DFT results

Cd3S2Se (space group Cm, no. 8) | LDA (VWN) | calculated bandgap 0.66 eV
NiCoCu4Al6 (space group P2/m, no. 10) | SevenNet-l3i5 (machine-learned potential) | E_f -0.29 eV atom⁻¹
HfGeSi4N8 (space group Pm, no. 6) | r²SCAN | volume per atom 11.7 Å^3/atom
Sn3GeTe3Se (space group R3m, no. 160), -3% biaxial strain in the (0001) plane | GGA-PBEsol | perpendicular strain ε⊥ along the (0001) normal 4.399 %
W2SiN (space group P4/mmm, no. 123) | PET-OMat-S (machine-learned potential) | Hill shear modulus 53.63 GPa | E_Hill 149.4 GPa | stiffness matrix element C11 312.9 GPa | stiffness matrix element C12 305.2 GPa | stiffness matrix element C13 95.46 GPa | stiffness matrix element C33 474.1 GPa
ScInAl2N4 (space group I-4), -1% biaxial strain in the (001) plane | GGA-PBEsol | a 4.640 Å | lattice parameter c 9.199 Å | ρ 4.523 g cm⁻³ | average nearest-neighbour interatomic distance 1.954 Å | shortest In–neighbor distance in the first coordination shell 2.154 Å | largest In–ligand distance in the first coordination shell 2.154 Å
TaVO5 (space group I4mm) | GGA-PBEsol (remark: doubtful: the gap is so narrow that the bands may be crossed or inverted) | calculated direct band gap 0.113 eV
ordered Zr0.25Ti1.75N (space group Cm, no. 8), -1% biaxial strain in the (001) plane | GGA-PBEsol | volume per atom 12.4 Å^3/atom